hybrid DFT (HSE06) run on SrPd2InSn, (100) film, about 9 Å thick (on the ordered crystal's own axes) finished: DOS near E_F (about ±0.2 eV) = 0.481 states/eV per atom
MACE-MPA-0+D3(BJ) (machine-learned potential) run on Sn2CaBaO6 [Pmn2_1, orthorhombic], neutral oxygen vacancy (V_O) (site 2 of 4), 40-atom cell, chemical potentials of the pure elements finished: ΔE_f = 4.44 eV
DFT-PBEsol run on Ti3S5Te [P3m1, trigonal] finished: DOS near E_F (about ±0.4 eV) = 0.390 states/eV per atom
r²SCAN+SOC run on InTi4GeC2 [P-6m2, hexagonal] (remark: doubtful: it includes the strain energy of another functional's geometry) finished: formation energy = -0.88 eV/atom
TASK run on Ga8Se5S3 [P3m1, trigonal], tin replacing gallium (Sn_Ga) (site 2 of 8), 1 out of 24 (remark: doubtful) finished: total magnetic moment per cell = 1 μB
DFT (LDA) run on Ba2IrPdIn4 [Amm2], (010) surface, 4.5 Å film (remark: doubtful: it includes the strain energy of another functional's geometry) finished: surface energy = 1.03 J/m2
PET-OMAD-S (machine-learned potential) run on W3MoSe2Te6 [P-6m2], neutral Te-on-Se antisite, 36-atom cell, from the pure elements (remark: doubtful: it includes the strain energy of another functional's geometry) finished: ΔE_f = 0.58 eV
MS1 run on K2SiH6 [P-3m1], (11-20) surface, 10.6 Å film finished: E_vac − E_CBM = 1.91 eV
hybrid DFT (HSE06) run on ilmenite TiNiO3 [R-3, rhombohedral] finished: calculated VBM–CBM gap = 3.91 eV
v2-sregTM run on CaNiCu4 [P-6m2], neutral Ca interstitial, 36-atom cell finished: DOS near E_F (about ±0.4 eV) = 0.407 states/eV per atom
MACE-MPA-0 (machine-learned potential) run on Al6CoRu5 [P4/mmm, tetragonal], neutral aluminum vacancy (V_Al) (14-fold site), 24-atom cell, chemical potentials of the pure elements finished: ΔE_f = 3.96 eV
PBEsol+D3 run on Sr4SeSI4 [C2/m] (remark: doubtful) finished: electron band mass = 0.59 m_e
DFT (r2SCAN) run on AlGa4As3Sb2 [Cm, monoclinic], neutral aluminum self-interstitial (Al_i), cell size N_atoms = 30 finished: greatest distance moved by any host atom = 0.138 Å
DFT-PBEsol run on VCoPtPd [I-4m2], neutral Co vacancy, 32-atom cell (remark: doubtful) finished: DOS near E_F (about ±0.4 eV) = 1.018 states/eV per atom, DOS spin polarization near E_F = -34.29 %, total magnetic moment per cell = 3.012 μB, maximum local spin moment = 1.304 μB
DFT (r2SCAN) run on TiZr4Hf3N8 [R-3m, rhombohedral], oxygen replacing nitrogen (O_N) (next to 3 Hf and 3 Zr), 1 out of 16 finished: lattice parameter a = 6.391 Å, lattice constant c = 15.74 Å, avg. dopant–NN distance (6 neighbors) = 2.325 Å, volume change per atom = 0.054 %
DFT (r2SCAN) run on VPd14Ga [P4/mmm] finished: DOS near E_F (about ±0.4 eV) = 1.058 states/eV per atom